α-cristobalite SiO$_{2}$(101) surface with 4.9 single silanol groups per nm², band of the bend of OH bonded to Si and Zn (one mode per cell) at the reacting site after the step Zn-O-H* + Hf(NMe2)4 → Zn-O-Hf(NMe2)3* + HNMe2 (earlier: ZnMe2 binds at O-H and loses Me as CH4, then H2O replaces the grafted group's Me with OH, releasing CH4), 1.6 nm² surface cell by rev-vdW-DF2 (remark: not checked against measurements; the product may have lower forms) -> infrared intensity (per cell, field normal to the surface) 34 km/mol